DFT results

Calculations on the gas-phase reaction HCl + Si(NH2)(OSiH3)3 → NH3 + SiCl(OSiH3)3 (second reactant: a molecular model of an amino group on oxide; surface modeled: silicon oxynitride) with ωB97M-V//ωB97X-D3(BJ) (remark: not checked against measurements) yield a singlet TS enthalpy relative to isolated reactants (T = 298 K) of 1.5 kJ mol⁻¹.

With ωB97M(2)//PBE0-D3(BJ), we obtain for the gas-phase reaction Ti(iPr)(NMe2)3 → TiH(NMe2)3 + propene (remark: not checked against measurements) a one-step enthalpic barrier at 298 K of 145.6 kJ mol⁻¹.